First-principles data

CoRhGa2 (space group P4/mmm) by DFT (r2SCAN) → shear modulus 82 GPa, elastic modulus (E) 216 GPa
Zr4CN3 (space group R-3m) by DFT (r2SCAN) → mean atomic volume 12.3 Å³ per atom
AgAl4O7 (space group C2/m) by DFT (PBEsol) → net magnetization 0.00 μB/atom
SrMgCl4 (space group I41/a) by DFT (r2SCAN) → calculated bandgap 6.02 eV
Heusler Au2MnAl by DFT (r2SCAN) → bulk modulus B 134 GPa
FePd3 (space group P-3m1) by DFT (r2SCAN) → maximum local magnetic moment 3.40 Bohr magnetons, saturation magnetic polarisation Js 0.85 T, magnitude of the spin polarisation of the Fermi-level density of states 67 %, energy by which FM order is favored over the best competing order 19 meV per magnetic atom [measured: FePd3 (AuCu3 type, Pm-3m): ordered moment 2.73 μB (for Fe, literature value, atomic order possibly incomplete); FePd3 (Cu3Au type, Pm-3m): saturation moment per atom 1 μB (approximate value)]
Na2LiSbTe3 (space group P213) by r2SCAN+rVV10 → net magnetization 0.00 μB/atom
Fe(NO3)2 (space group Pbca) by r2SCAN+U+rVV10 → enthalpy of formation -0.65 eV atom⁻¹